According to HSE12s, Ti2N2O in I4/mmm, #139 has a calculated smallest direct gap of 2.328 eV.
At the DSH level, Ba2SrZr3O9 in P3m1, #156 shows a calculated smallest direct gap of 6.264 eV.
At the revM11 level, ZrGeO4 in Cmmm, #65 (-1.5% isotropic strain within the (010) plane) shows a calculated smallest direct gap of 9.101 eV.
According to MVS, ordered PbSe0.2Te0.8 in R-3m, #166 has a calculated smallest direct gap of 1.180 eV.
At the HSE level, ordered Ga0.75Al0.25Sb0.25As0.75 in Amm2, #38 shows a calculated smallest direct gap of 0.983 eV and a hole mass (harmonic mean over directions) of 0.143 m_e.
According to HSE, ordered In0.6Al0.4As in I-4m2, #119 has a calculated smallest direct gap of 1.171 eV.
According to HSE, ordered Cs0.5K0.5LiO in Cm, #8 has a calculated smallest direct gap of 3.337 eV.
According to r2SCAN+D3(BJ)-ATM, Cu2InGaS4 in I-4 (+1.8% shear strain between [001] and [110]) has a calculated smallest direct gap of 0.831 eV.
According to r²SCAN, YSc2InN4 in Pmmm has a calculated smallest direct gap of 1.138 eV.
At the LAK level, ordered In0.2Al0.8P0.8Sb0.2 in R3m, #160 shows a calculated smallest direct gap of 1.409 eV.
At the GGA-PBEsol level, Na2LaBiTeS3 in Pm, #6 (uniaxial strain ε = +0.5% along [001]) shows a calculated smallest direct gap of 1.998 eV.
At the DD-r2SCANH level, Al2Te2BrI in Cm shows a calculated smallest direct gap of 3.596 eV.
According to r2SCAN+D3(BJ)-ATM, chalcopyrite ZnSiP2 (uniaxial strain ε = -3% along [110]) has a calculated smallest direct gap of 1.485 eV. In experiments on unstrained ZnSiP2 (chalcopyrite, I-42d), the smallest direct gap is 2.96 eV (298 K, at Gamma).
At the WC level, RbNa2BN2 in I4/mmm, #139 shows a calculated smallest direct gap of 2.481 eV.
At the HSE level, Pb3S2Se in C2/c, #15 shows a calculated smallest direct gap of 0.875 eV.
At the mTASK level, Mg2Zn5S7 in R3m, #160 shows a calculated smallest direct gap of 4.229 eV.
At the HSE level, GaB2N2P in I-4m2, #119 (external pressure of 3 GPa) shows a calculated smallest direct gap of 1.955 eV.
According to HSE, ZnSiN2 in P3m1, #156 (uniaxial strain ε = +1.5% along [11-20]) has a calculated smallest direct gap of 1.977 eV.
According to HSE12s, ordered Sc0.75Al0.25N in Pm-3m, #221 (+4.5% equibiaxial strain in (001), other strain components zero) has a calculated smallest direct gap of 1.689 eV.
At the r2SCAN+SOC level, HfSiO4 in P-42_1m, #113 shows a calculated smallest direct gap of 3.716 eV.
According to r2SCANh, KYS2 in R3m, #160 has a calculated smallest direct gap of 4.191 eV.
At the DFT-LDA level, AgCNS in Pnnm, #58 (+1.5% isotropic strain within the (001) plane) shows a calculated smallest direct gap of 2.039 eV.
According to BEEF-vdW, ordered In0.25Ga0.25Al0.5N in C2/m, #12 has a calculated smallest direct gap of 2.031 eV.
According to BLYP+U, AlVO4 in F-43m, #216 (-1% isotropic strain within the (001) plane) has a calculated smallest direct gap of 3.418 eV.